First-principles data

PBE gives LaTaO4 (Cmc21) (+1.2% shear strain between [100] and [010]) a mean nearest-neighbour (NN) spacing of 2.038 angstrom, a distance from lanthanum to the closest atom in its first coordination shell of 2.387 angstrom and a distance from La to its farthest first-shell neighbor of 3.070 angstrom. PBEsol gives W2MoO9 (Cmmm) (+2% uniaxial strain along [010], other dimensions held) a mean nearest-neighbour (NN) spacing of 1.908 angstrom, a distance from oxygen to the closest atom in its first coordination shell of 1.901 angstrom and a distance from O to its farthest first-shell neighbor of 1.929 angstrom.